r2SCAN run on Os₂TaAl [P4/mmm] finished: volume per atom = 14.8 Å^3/atom
r2SCAN+U run on Cu₂ZnNiO₅ [C2/m] finished: total magnetic moment per atom = 0.22 Bohr magnetons per atom
r2SCAN+DMFT at 600 K with a fixed double counting, paramagnetic run on MgFe₂Ni₃Sb₃ [P3m1] finished: DMFT gap in the paramagnetic phase = 0.0 eV, max. local √⟨m_z²⟩ (DMFT) = 2.85 μ_B, maximum persistent local magnetic moment along one axis in the paramagnetic state (DMFT) = 2.68 μ_B
r2SCAN+DMFT at 600 K with a fixed double counting, paramagnetic run on ZrCo5Rh4 [P4/m], double counting: fixed, bands: r2scan, kelvin: 600 finished: DMFT gap in the paramagnetic phase = 0.0 eV, maximum persistent local magnetic moment along one axis in the paramagnetic state (DMFT) = 0.81 μ_B, max. local √⟨m_z²⟩ (DMFT) = 1.64 μ_B
PBEsol run on ZrTi₂Co [Cmcm] finished: total magnetic moment per atom = 0.00 Bohr magnetons per atom
HSE06 run on AgGaS₂ [P2₁/c] finished: theoretical electronic band gap = 2.09 eV; vs observed: AgGaS2 (I-42d): band gap = 2.75 eV (298 K)
r2SCAN run on Be6AsP3 [P-3m1] finished: calculated density = 2.66 g/cc, formation energy with respect to competing phases = 80 meV atom⁻¹, cohesion energy = 3.80 eV atom⁻¹
r2SCAN+U run on Cs₂KFeF₆ [Fm-3m] finished: calculated density = 4.26 g/cc, formation energy with respect to competing phases = -45 meV atom⁻¹
r2SCAN run on BaTi₂As₂ [I4/mmm] (remark: the magnetic order is undecided) finished: total magnetic moment per atom = 0.00 Bohr magnetons per atom
r2SCAN+rVV10 run on VSBr [Pmmn] finished: calculated density = 4.05 g/cc, cohesion energy = 4.32 eV atom⁻¹
r2SCAN+rVV10 run on NbMn2 [Fd-3m], (210) surface finished: specific surface energy = 2.66 J/m2
r2SCAN run on Sr₂ReO₄ [I4/m], (101)-oriented surface finished: specific surface energy = 0.77 J/m2
r2SCAN run on CsRbSrSi₄ [P2₁3] finished: volume per atom = 32.4 Å^3/atom
r2SCAN run on LiBa₂TcO₆ [Fm-3m] finished: volume per atom = 13.2 Å^3/atom
r2SCAN run on Ca3RuO6 [R-3] finished: bulk modulus B = 115 GPa
HSE06 run on Zn₃Fe₂SiS₈ [P2₁] finished: theoretical minimum vertical gap between the valence and conduction bands = 2.29 eV